Within HSE06 with spin–orbit coupling, free holes in Pd$_2$P$_2$O$_7$ (No. 15) (remark: The holes are so heavy that they may hop rather than move in bands, which the calculation assumes) is found to have a S (900 K, doping 1e+18 cm⁻³) of 837 uV/K, a S (900 K, doping 1e+19 cm⁻³) of 639 uV/K, a S (900 K, doping 1e+20 cm⁻³) of 440 uV/K and a S (900 K, doping 1e+21 cm⁻³) of 239 uV/K.